Computed values

transition-state theory on RPBE with r2SCAN+rVV10's prefactor gives a single Ni adatom at a close-packed step of Ir(100) (remark: the same calculation in r2SCAN+rVV10 missed its lab check on barriers; functionals disagree on its spin) a rate per path of hopping along the step's foot (25 °C) of 9.8 s⁻¹, a rate per path of hopping along the step's foot (100 °C) of 2400 s⁻¹, a rate per path of hopping along the step's foot (250 °C) of 1.3e+06 s⁻¹ and a rate per path of hopping along the step's foot (400 °C) of 4.2e+07 s⁻¹.